Calculated properties

C15 TiCo2 in No. 227 was studied in vdW-DF2, where its density of states N(E) averaged over approximately E_F ± 0.4 eV equals 1.604 states/eV per atom.

Experimentally, bulk As2O3 (monoclinic, P21/c) has a band gap of 4.0 eV. A 2D form of As2O3 (arsenic trioxide) in No. 5 (1 layer) was studied in HSE12s, where its theoretical smallest valence-to-conduction band gap at the same k-point equals 5.646 eV.

Cu2Pd3O8 in No. 44 was studied in DFT (LDA), where its density of states N(E) averaged over approximately E_F ± 0.4 eV equals 0.426 states/eV per atom.

ordered Ga0.4Al0.6P0.6Sb0.4 in No. 44 was studied in DFT-PBEsol, where its lowest optical phonon frequency at Γ (imaginary shown as negative) equals 57.15 cm-1.

Within DFT-PBEsol, ZrHf3TaCo in No. 44 is found to have a ρ of 12.76 g cm⁻³, an average distance from each atom to its closest neighbor of 2.840 Å, a unit-cell parameter a of 4.410 Å, a lattice constant b of 4.411 Å, a lattice parameter c of 23.18 Å and an average distance between Hf and its 12 nearest neighbours of 3.012 Å.

Within DFT-HSE06, Pb_Al (site 3 of 4) in ordered Ga0.5Al0.5P in No. 156 (1 in 16) (remark: doubtful: it includes the strain energy of another functional's geometry) is found to have a substitution energy E_sub of 3.00 eV.

The (10-11) surface of MgFe6Ge4 in R-3m (8.4 Å film) was studied in DFT-r2SCAN, where its total magnetic moment per atom equals 1.37 Bohr magnetons per atom.

LiRh4ZnGa2 in No. 123 was studied in PBEsol+DMFT, where its largest paramagnetic-state d-shell local moment at long times equals 0.060 μ_B, its largest instantaneous d-shell magnetic moment equals 1.134 μ_B and its effective mass enhancement equals 1.138.

Hg2MnTcF12 in No. 12 was studied in BEEF-vdW (remark: doubtful: it includes the strain energy of another functional's geometry), where its ΔH_f equals -1.88 eV/atom.

Within PET-MAD-S 1.6 (machine-learned potential), ordered Ba0.5Sr0.5Al2Ge2 in No. 65 (remark: doubtful: it relaxed to a cell whose proportions differ from the given one's by over 8%) is found to have an average volume per atom of 23.0 Å³ per atom.

The (100) surface of YTaGe in P4/nmm (10.0 Å film) was studied in vdW-DF3-opt1, where its density of states N(E) averaged over approximately E_F ± 0.2 eV equals 0.957 states/eV per atom.

The (100) surface of Pb2FeTaO6 in I4/m (11.2 Å film) was studied in rMS-RPBEl (remark: not the ground state), where its E_vac − E_VBM equals 5.02 eV.

Cu_Mg in MgLa2MnO6 in No. 148 (1 in 4) was studied in r2SCAN+rVV10, where its substitution energy E_sub equals 5.00 eV.

O_F (5-fold site) in Fr2CuF5 in No. 123 (10% O) was studied in DFT-PBEsol (remark: doubtful: the cells may differ in a second way, such as a distortion that only some of them made, so their differences needn't come from the stated change), where its density of states N(E) averaged over approximately E_F ± 0.4 eV equals 0.336 states/eV per atom, its spin polarisation in the vicinity of the Fermi level equals -0.98 %, its total spin moment m_s of the cell equals 2.594 μ_B and its highest spin magnetic moment among all atomic sites equals 0.980 μ_B.

Within DFT-r2SCAN, the (0 0 1) surface of Sc5Sb4Te in No. 87 (5.8 Å film) is found to have an average distance from each atom to its closest neighbor of 2.913 Å, a slab thickness between the outermost nuclei of 3.368 Å and a shortest interatomic distance of 2.910 Å.

NbSn in No. 63 was studied in DFT-PBEsol, where its average volume per atom equals 20.1 Å³ per atom.

Within DFT-PBEsol, neutral V_Ta in Ta2Mn in No. 139 (27-atom cell) is found to have a density of states N(E) averaged over approximately E_F ± 0.4 eV of 0.745 states/eV per atom.

Within DFT-r2SCAN, neutral V_Ag in AgGaTe2 (silver gallium telluride) in No. 115 (32-atom cell) is found to have an average outward relaxation of the first-neighbor shell around the defect of -0.198 Å and a maximum atomic displacement in the host lattice of 0.220 Å.

Neutral Mn_Ca in a sheet of Ca2MnI6 (36-atom cell) was studied in HISS, where its electron affinity (EA) equals 2.67 eV.

Within PET-OMAD-S (machine-learned potential), the (10-10) surface of Zn6S5Se in No. 157 (5.7 Å film) is found to have a surface energy σ of 0.48 J/m².

Rb3Ag3As2 in R-3m was studied in DFT-HSE06, where its ρ equals 4.879 g cm⁻³, its average distance from each atom to its closest neighbor equals 2.958 Å, its unit-cell parameter a equals 6.279 Å, its lattice parameter c equals 21.83 Å and its average distance between Rb and its 14 nearest neighbours equals 3.850 Å.

A neutral Co vacancy (next to 4 Co and 8 Mn) in Mn5Co3 in Cmmm (32-atom cell) was studied in DFT-PBEsol (remark: doubtful), where its average outward relaxation of the first-neighbor shell around the defect equals -0.016 Å and its maximum atomic displacement in the host lattice equals 0.044 Å.

Neutral V_Y (next to 1 Au and 2 Ge) in Y8AuGe5 in No. 82 (28-atom cell) was studied in DFT-HSE06, where its density of states N(E) averaged over approximately E_F ± 0.4 eV equals 0.370 states/eV per atom.

RuPt5Ag4Cu4 in No. 1 was studied in SevenNet-l3i5 (machine-learned potential), where its ΔH_f equals 0.02 eV/atom.

Fe4Sb4Se3S in P1 was studied in DFT-HSE06, where its average distance between S and its 3 nearest neighbours equals 2.254 Å.

Within optB88-vdW, the (1 0 0) surface of BaAgCuSb2 in No. 129 (9.4 Å film) (remark: doubtful: it includes the strain energy of another functional's geometry) is found to have a surface energy σ of 0.67 J/m².

ordered Mg0.5Cd0.5Te in No. 123 was studied in DFT-HSE06, where its theoretical bandgap energy equals 0.00 eV.

Within PET-MAD-S 1.6+D3(BJ) (machine-learned potential), the (11-20) surface of ordered LiBa0.5Sr0.5Sb in No. 164 (4.8 Å film) is found to have a surface energy σ of 0.73 J/m².

Within DFT-PBEsol, neutral Ti_Zr (site 2 of 2) in ordered Zr0.6Ti0.4N in No. 139 (50-atom cell) is found to have a density of states N(E) averaged over approximately E_F ± 0.4 eV of 0.406 states/eV per atom.

Within DFT (LDA), the (11-20) surface of ordered Mg0.8Zn0.2Se in No. 160 (6.2 Å film) (remark: doubtful: it includes the strain energy of another functional's geometry) is found to have a surface energy σ of 0.63 J/m².

Within DFT-r2SCAN, VRuMo2O10 in No. 75 is found to have a unit-cell parameter a of 6.780 Å and a lattice parameter c of 3.776 Å.

Within DFT-r2SCAN, the (110) surface of Sc5Co4Sn in P4/mmm (6.5 Å film) (remark: doubtful) is found to have a surface energy σ of 1.60 J/m².